{"compound": "Rh2CaO6", "space_group": "P-31m", "method": "hybrid DFT (HSE06)", "remark": "doubtful", "ΔEf [eV/atom]": -1.09}
{"compound": "SrPdAl3", "space_group": "I4mm", "method": "DFT-LDA", "remark": "without LO-TO splitting", "highest Γ-point phonon frequency [cm⁻¹]": 319}